{"formula": "Ir(acac)2 adsorbed on Ir(211)", "case": "acac: acetylacetonate", "xc": "optB88-vdW//rev-vdW-DF2", "remark": "the same calculation in rev-vdW-DF2 missed its lab check", "formation energy relative to Ir(s), CH4(g), H2O(g) and H2(g) [eV]": 7.23}
{"formula": "scandium on Al sites in the Al3Sc(111) / N-terminated TiN(111) coincidence interface", "case": "substituting on the most compressed Al site, one antisite atom per 0.87 nm², matched at 1:4 surface cells, rotated by 0°, TiN strained by -3.4% and -3.4%", "xc": "DFT-r2SCAN", "remark": "not checked against measurements; an idealized interface, with no sites tried inside the TiN", "energy of the segregated solute minus that of the solute on a substitutional site in bulk Al3Sc [eV]": -1.70}
{"formula": "H-capped Si(111) (one H per first-layer Si) functionalized with 2.6 Cl per nm² by displacement of H", "case": "recoil ejection of SiCl from the surface, single trajectory, recoil energy 9.603 eV, whole SiCl group kicked along the outward surface normal, 3 Si–Si bonds to the surface, group's Si atom 2.08 Å below the topmost atom, 1.15 nm² cell, 0 K", "xc": "r2SCAN molecular dynamics", "normal kinetic energy of SiCl at 124.17 fs [eV]": 0.83}
{"formula": "adsorption of SiH2Cl2 on fluorinated anatase TiO2(101) bearing 5.2 terminal and 5.2 bridging F per nm²", "case": "adsorbed without dissociation, 0.86/nm²", "xc": "r2SCAN+rVV10", "Bader charge on the adsorbate (net, positive for electron loss) [e]": 0.04, "vacuum-level change caused by the adsorbate [eV]": -0.26}
{"formula": "180-degree domain wall lying in (010) in ferroelectric Pca21 HfO2", "case": "with the tetragonal pattern reversed and the polar layers in register, which is locally Pbca, strained across the polar axis by +3% along a and 0% along b", "xc": "HSE06 on r2SCAN+rVV10 geometries", "remark": "not checked against measurements", "γDW [mJ/m²]": 42.7, "DW motion barrier for a uniform one-step displacement of the whole wall, O confined to its cation tetrahedron [mJ/m²]": 654.0}
{"formula": "gas-phase dissociation WCp(CO)2(NO)⁺ → WCp(CO)2 + NO⁺", "xc": "ωB97M-V//ωB97X-D3(BJ)", "remark": "not checked against measurements; far from the other functionals; a ground state's spin is unsure", "ΔE of dissociation at 0 K [eV]": 5.64}
{"formula": "oxygen vacancy in amorphous In–Ga–Zn–O (In:Ga:Zn = 3:1:1)", "case": "168-atom supercell, sample 2, EF at the CBM, referenced to ½O2", "xc": "DD-PBE0", "remark": "a learned potential made the glass; not checked against measurements", "site-minimum formation energy, charge +2 [eV]": 1.59, "site-minimum formation energy, charge 0 [eV]": 2.62}
{"formula": "HfO2:Zr in the polar orthorhombic phase at 75% cation substitution, the dopants filling adjacent (100) cation planes in turn", "case": "no external stress, supercell composition Zr24Hf8O64", "xc": "r2SCAN+rVV10", "average effective coordination number of Zr": 6.8, "average bond length lav of Zr [Å]": 2.146, "average effective coordination number of Hf": 6.8, "average bond length lav of Hf [Å]": 2.134, "average effective coordination number of O": 3.4, "average bond length lav of O [Å]": 2.142}
{"formula": "reaction Mo(CH2CHCH2)Cp(CO)2* → Mo(CH2CHCH2)(CO)2* + (Cp)* on Mo(110) precovered with 11.4 H per nm²", "case": "1.75 nm² surface supercell", "xc": "harmonic transition-state theory on optB88-vdW//rev-vdW-DF2", "remark": "the same calculation in rev-vdW-DF2 missed its lab check on clean surfaces' barriers; a lower path may have been missed; only an estimate, as no saddle converged; may be too fast, as any rise to the separated fragments isn't counted; DFT didn't follow the whole path", "log10(reaction probability per collision from the gas) at 300 °C, site blocking by the layer ignored": -9.8}
{"formula": "the gas-phase reaction AlHI2 → AlI + HI", "xc": "CCSD(T)//PBE0-D3(BJ)", "remark": "the same calculation in ωB97M-V missed its lab check on main-group barriers", "activation enthalpy ΔH‡ at 298 K, one step [kJ mol⁻¹]": 242.7}
{"formula": "bare C54-TiSi2(001)", "case": "reaction Hf(NMe2)4 → C8H23HfN4* + H* (by C-H scission; Hf(NMe2)4 = tetrakis(dimethylamido)hafnium), 1.57 nm² cell, gas at 10 Pa", "xc": "transition-state theory on optB88-vdW//r2SCAN+rVV10", "remark": "r2SCAN+rVV10 missed its lab check on sticking probabilities; the slab has a lower form; with estimated vibrations", "Arrhenius activation energy of the surface reaction starting from the adsorbed state at 250 °C [eV]": 0.99, "log10[k(250 °C)/s⁻¹] for the adsorbed precursor state reacting": 3.2, "log10 kr (reverse reaction, kr in s⁻¹) at 250 °C": 9.6, "log10 of the reaction probability at 250 °C": 0.0}
{"formula": "lone silver adatom on suspended monolayer 1H-MoS2 with one Mo and three of its coordinating S atoms missing, cut from the upper surface", "xc": "RPBE on r2SCAN+rVV10 geometries", "remark": "not checked against measurements; leaving the opening costs more", "penetration barrier from above, relative to the landing site [eV]": 0.44, "energy barrier for penetration through the sheet from below, measured from the landing site [eV]": 0.38}